{"formula": "Mg2Cd3HgS6", "sg": "Cm", "case": "neutral S vacancy (next to 2 Cd, 1 Hg and 1 Mg), 36-atom cell, from the pure elements", "xc": "HSE", "ΔEf [eV]": 2.45}
{"formula": "trigonal Ga₆P₄AsSb", "sg": "P3m1", "case": "neutral vacant P site (site 4 of 4), 36-atom cell", "xc": "WC", "remark": "doubtful", "cell spin magnetic moment [Bohr magnetons]": 0.183, "maximum local spin moment [Bohr magnetons]": 0.031}
{"formula": "Mg2Cd3S5", "sg": "R-3m", "case": "(11-20) surface, 7.5 Å film", "xc": "r2SCAN+D4", "ionization potential [eV]": 5.38}
{"formula": "rhombohedral ZrScP₂(11-20) slab", "sg": "R-3m", "case": "7.4 Å film", "xc": "PET-OMAD-S (machine-learned potential)", "specific surface energy [J/m²]": 1.74}